DFT results

r2SCAN run on monoclinic Co3Si5 (C2/m, no. 12) finished: density = 5.53 g/cm³, energy above competing phases = 26 meV/atom, cohesive energy = 5.09 eV/atom, states at Fermi level = 0.20 per eV per atom
r2SCAN run on NiNb2N4 (Pbam) finished: density = 7.24 g/cm³, energy above competing phases = 151 meV/atom, cohesive energy = 5.91 eV/atom, states at Fermi level = 0.20 per eV per atom
r2SCAN run on orthorhombic Pt4Au5P (Cmmm, no. 65) finished: density = 18.19 g/cm³, energy above competing phases = 18 meV/atom, cohesive energy = 4.46 eV/atom, states at Fermi level = 0.30 per eV per atom
r²SCAN+rVV10 run on orthorhombic MgAlPO (Pna21, no. 33) finished: density = 2.60 g/cm³, energy above competing phases = 109 meV/atom, cohesive energy = 4.76 eV/atom
r2SCAN run on triclinic K2Se2O7 (P1, no. 1) finished: density = 3.05 g/cm³, cohesive energy = 3.61 eV/atom
r²SCAN+rVV10 run on monoclinic NdFeTe3 (C2/m, no. 12) finished: density = 6.74 g/cm³, energy above competing phases = 90 meV/atom, states at Fermi level = 0.22 per eV per atom
r²SCAN+rVV10 run on monoclinic NaInHfGeTe6 (C2, no. 5), no spin finished: density = 5.76 g/cm³, cohesive energy = 3.44 eV/atom
r2SCAN run on orthorhombic K2SnTe3 (Cmce, no. 64) finished: density = 4.32 g/cm³, energy above competing phases = -7 meV/atom, cohesive energy = 2.80 eV/atom
r²SCAN+rVV10 run on monoclinic VSb3S6 (P21/m, no. 11) finished: density = 4.39 g/cm³, energy above competing phases = 20 meV/atom, cohesive energy = 3.72 eV/atom
r2SCAN run on GaGe3N5 (Pna21) finished: density = 5.35 g/cm³, cohesive energy = 4.49 eV/atom
r²SCAN+rVV10 run on monoclinic Zr2Te3F2 (P2/m, no. 10) finished: density = 5.33 g/cm³, energy above competing phases = 72 meV/atom, cohesive energy = 5.10 eV/atom, states at Fermi level = 0.13 per eV per atom
r²SCAN+rVV10 run on monoclinic Ti2TaS5 (C2/m, no. 12) finished: density = 5.03 g/cm³, energy above competing phases = 10 meV/atom, cohesive energy = 5.70 eV/atom, states at Fermi level = 0.43 per eV per atom
r²SCAN+U run on triclinic Ni2InGaO5 (P-1, no. 2) finished: density = 6.43 g/cm³, energy above competing phases = 38 meV/atom
r2SCAN run on triclinic Cu3Si3B2 (P-1, no. 2) finished: density = 4.80 g/cm³, energy above competing phases = 116 meV/atom, cohesive energy = 4.69 eV/atom, states at Fermi level = 0.24 per eV per atom
r²SCAN+U run on orthorhombic Mn2FeGeO6 (Pna21, no. 33) finished: density = 5.12 g/cm³, energy above competing phases = 100 meV/atom
r2SCAN run on T′-Nd2CuO4 (I4/mmm, no. 139) finished: density = 7.22 g/cm³, energy above competing phases = -17 meV/atom [experiment: density 7.3 g/cm³ (tetragonal)]
r²SCAN+U run on VO(OH) (Pnma) finished: density = 3.96 g/cm³ [experiment: density 4 g/cm³ (montroseite)]
r²SCAN+rVV10 run on trigonal PtSi2P4 (P-3, no. 147) finished: density = 4.74 g/cm³, energy above competing phases = 43 meV/atom, cohesive energy = 4.67 eV/atom
r²SCAN+rVV10 run on rhombohedral La5Sb4P (R-3m, no. 166) finished: density = 6.05 g/cm³, energy above competing phases = 20 meV/atom, cohesive energy = 5.15 eV/atom, states at Fermi level = 0.07 per eV per atom
r2SCAN run on triclinic MgRu (P1, no. 1) finished: density = 6.53 g/cm³, energy above competing phases = 51 meV/atom, cohesive energy = 4.07 eV/atom, states at Fermi level = 0.47 per eV per atom
r²SCAN+U run on bixbyite-type Fe2O3 finished: density = 5.07 g/cm³, energy above competing phases = 39 meV/atom [experiment: Fe2O3 (α (hematite), R-3c): density 5.26 g/cm³]
r2SCAN run on orthorhombic Ag2PtZrO5 (Pnma, no. 62) finished: density = 7.91 g/cm³, energy above competing phases = 67 meV/atom, cohesive energy = 4.92 eV/atom
r2SCAN run on tetragonal CoZn (P4/mmm, no. 123) finished: density = 8.56 g/cm³, energy above competing phases = 70 meV/atom, cohesive energy = 3.07 eV/atom, states at Fermi level = 0.57 per eV per atom
r2SCAN run on monoclinic CaBi2SiO6 (P21, no. 4) finished: density = 6.88 g/cm³, energy above competing phases = 18 meV/atom, cohesive energy = 5.11 eV/atom